Calculated properties

[DFT (r2SCAN)] a-InGaZnO4, O atom (bonded to 2 In and 2 Zn; 2.70 Å from the defect) at an O vacancy (charge 0; the missing O was bonded to 3 In and 1 Zn; nearest metals Zn at 1.6 Å, In at 1.6 Å, In at 2.3 Å, In at 2.5 Å and Ga at 3.6 Å) (remark: not checked against measurements; a learned potential made the glass; with the core hole its sign may differ): initial-state oxygen 1s core-electron binding energy minus its mean value in the film without defects = 0.54 eV, initial-state contribution to the O 1s binding energy shift, referenced to the same atom with no defect present = 0.18 eV